First-principles data

When Cl at the symmetric Σ9 (114)[1-10] tilt GB in W (bcc) (interstitial solute, 4.69×10¹⁴ atoms/cm²) is calculated with r2SCAN (remark: the solute changed the boundary's structure), the shortest Cl-W distance is 2.31 Å, the Bader charge of the Cl solute is -0.94 e and the expansion normal to the boundary, relative to the clean one is 0.53 Å.